Computed values

Au2MgO4 (#80), nonmagnetic calculation by r2SCAN → mass density 9.61 g/cc, E_coh per atom 3.82 eV per atom
CdBiO2I (#107) by r2SCAN+rVV10 → mass density 7.83 g/cc, formation energy ΔEcp relative to the most competing phases 28 meV per atom, E_coh per atom 3.37 eV per atom
FeSeBr (#29) by r2SCAN+rVV10 → mass density 4.43 g/cc, formation energy ΔEcp relative to the most competing phases 84 meV per atom, E_coh per atom 3.47 eV per atom
YF3 (#194) by optB86b-vdW → mass density 4.31 g/cc, formation energy ΔEcp relative to the most competing phases 357 meV per atom; vs observed: YF3 (orthorhombic, Pnma): density = 5 g/cm³
MnIrAs (P21/m) by r2SCAN → mass density 11.21 g/cc, E_coh per atom 4.69 eV per atom, N(EF) 0.414 per eV per atom
MoMnTeO6 (#18) by r2SCAN+rVV10 → mass density 5.22 g/cc, formation energy ΔEcp relative to the most competing phases 32 meV per atom, E_coh per atom 5.04 eV per atom
RbCsBr2 (#166) by PBE → mass density 3.36 g/cc, formation energy ΔEcp relative to the most competing phases 3 meV per atom, E_coh per atom 2.85 eV per atom
Be2RbPS (#107) by r2SCAN → mass density 2.95 g/cc
NH4Cl3 (#160) by rev-vdW-DF2 → mass density 1.88 g/cc
MoTaC (#33), nonmagnetic calculation by r2SCAN → mass density 12.25 g/cc, E_coh per atom 7.48 eV per atom, N(EF) 0.46 per eV per atom
Rb2HgNiCl6 (P-3m1) by r2SCAN+rVV10 → mass density 4.01 g/cc, formation energy ΔEcp relative to the most competing phases 43 meV per atom, E_coh per atom 3.03 eV per atom
Hf5Ir3C (P63/mcm) by r2SCAN → mass density 16.09 g/cc, formation energy ΔEcp relative to the most competing phases 81 meV per atom, E_coh per atom 7.65 eV per atom, N(EF) 0.89 per eV per atom
LiGdS2 (R-3m) by r2SCAN → mass density 4.53 g/cc, formation energy ΔEcp relative to the most competing phases -32 meV per atom, E_coh per atom 4.95 eV per atom
TiHf4N4Cl (#164) by PBE → mass density 10.34 g/cc, formation energy ΔEcp relative to the most competing phases 18 meV per atom, E_coh per atom 6.93 eV per atom, N(EF) 0.40 per eV per atom
MoAlLi2O4 (#91) by r2SCAN+U → mass density 4.54 g/cc, formation energy ΔEcp relative to the most competing phases 20 meV per atom
Bi2HgNa4 (#166) by PBE → mass density 4.57 g/cc, E_coh per atom 1.67 eV per atom, N(EF) 0.01 per eV per atom
HgAgSI (#26) by r2SCAN+rVV10 → mass density 6.64 g/cc, E_coh per atom 2.37 eV per atom; vs observed: HgAgSI (high-temperature orthorhombic): density = 6.67 g/cm³ (directly measured density)
anhydrite-type NaClO4 by optB86b-vdW → mass density 2.53 g/cc, formation energy ΔEcp relative to the most competing phases 92 meV per atom; vs observed: density = 2.52 g/cm³ (298 K)
HfCo3BeB (P6/mmm) by r2SCAN → mass density 9.86 g/cc, E_coh per atom 5.47 eV per atom, N(EF) 0.40 per eV per atom
Sn4Cs2Se9 (#1) by r2SCAN+rVV10 → mass density 4.93 g/cc, formation energy ΔEcp relative to the most competing phases 37 meV per atom, E_coh per atom 3.33 eV per atom
NiMg3YSi (#63) by PBE → mass density 3.48 g/cc, formation energy ΔEcp relative to the most competing phases 167 meV per atom, E_coh per atom 3.25 eV per atom, N(EF) 0.47 per eV per atom
AlU3O6(OH)6 (R-3) by r2SCAN+U → mass density 6.09 g/cc, formation energy ΔEcp relative to the most competing phases 32 meV per atom
PbNiMg (#62), nonmagnetic calculation by r2SCAN → mass density 8.21 g/cc, E_coh per atom 3.15 eV per atom, N(EF) 0.466 per eV per atom
double perovskite WMgLaNaO6 (#12) by r2SCAN → mass density 6.44 g/cc, formation energy ΔEcp relative to the most competing phases -22 meV per atom, E_coh per atom 6.08 eV per atom